Calculations on the magnesium platinum germanide Mg8Pt2Ge in C2/m, no. 12 with DFT (r2SCAN) yield a resistivity times mean free path along worst axis of 21.3 ×10⁻¹⁶ Ω m². With DFT (r2SCAN), we obtain for the barium platinum boride BaPt4B in P6/mmm, no. 191 a resistivity times mean free path along worst axis of 35.8 ×10⁻¹⁶ Ω m². Calculations on MnPdCu2 intermetallic in P4/mmm, no. 123 with DFT (r2SCAN) yield a resistivity times mean free path along worst axis of 17.5 ×10⁻¹⁶ Ω m² and a spin polarisation of current of 41 %. Calculations on the barium gallium aluminum germanide Ba2Ga3Al4Ge in P-4m2, no. 115 with DFT (r2SCAN) yield a resistivity times mean free path along worst axis of 101 ×10⁻¹⁶ Ω m². With DFT (r2SCAN), we obtain for the lanthanum manganese iridium germanide La2MnIr3Ge4 in P-4m2, no. 115 a resistivity times mean free path along worst axis of 89.9 ×10⁻¹⁶ Ω m². With DFT (r2SCAN), we obtain for the barium lanthanum oxide Ba3LaO4 in I4/mmm, no. 139 a resistivity times mean free path along worst axis of 36.9 ×10⁻¹⁶ Ω m². With DFT (r2SCAN), we obtain for Hf2FeCo in P4/mmm a resistivity times mean free path along worst axis of 12.4 ×10⁻¹⁶ Ω m² and a spin polarisation of current of 56 %. With DFT (r2SCAN), we obtain for CrNi2Ir intermetallic in I-4m2, no. 119 a resistivity times mean free path along worst axis of 25.1 ×10⁻¹⁶ Ω m². Calculations on Y5ZrIr6 intermetallic in Immm, no. 71 with DFT (r2SCAN) yield a resistivity times mean free path along worst axis of 24.1 ×10⁻¹⁶ Ω m². Calculations on La4Pd5Au2 intermetallic in P2/m, no. 10 with DFT (r2SCAN) yield a resistivity times mean free path along worst axis of 35.9 ×10⁻¹⁶ Ω m². Calculations on As1 Te5 Y5 in C2/m, no. 12 with r²SCAN+rVV10 yield a resistivity times mean free path along worst axis of 36.7 ×10⁻¹⁶ Ω m². With DFT (r2SCAN), we obtain for the ruthenium aluminum silicide Ru3AlSi2 in P4/mmm, no. 123 a resistivity times mean free path along worst axis of 13.5 ×10⁻¹⁶ Ω m².